Computed values

Cd7Zn8SnSe8S8 (No. 1) by an optimally tuned hybrid (PBE-based) -> tuned fraction of short-range exact exchange 30.6 %, spread Ω of the Wannier function used in the optimal tuning 4.93 Å²
NiCu6(10-17) surface (No. 166) by r2SCAN (remark: on (10−17), next to Ni) -> E_a(H2* dissociation, r2SCAN) 0.07 eV, r2SCAN transition-state energy for H2 dissociation -0.49 eV